First-principles data

According to r²SCAN+rVV10, As₂BeCs₂K₂ (R3̄m) has a computed band-gap energy of 1.42 eV.

According to r²SCAN+rVV10, AuBaS₂SeY (Cmcm) has a computed band-gap energy of 1.79 eV.

According to HSE06, Ba₂Bi₆O₂₇SrTa₆ (Immm) has a computed band-gap energy of 3.58 eV.

At the HSE06 level, Cu₂KNaSe₂ (P3̄m1) shows a computed band-gap energy of 1.26 eV.

At the HSE06 level, C3H18N3Na3O9S3 (R-3) shows a computed band-gap energy of 4.20 eV.

At the HSE06 level, CrLiN₂ (Pna2₁) shows a computed band-gap energy of 0.32 eV.

According to HSE06, A-site-ordered perovskite Cu₃O₁₂PrRu₄ (remark: 4f levels left out) has a computed band-gap energy of 0.00 eV.

According to r²SCAN, B₄LaRu₄ (P4₂/n) has a computed band-gap energy of 0.00 eV.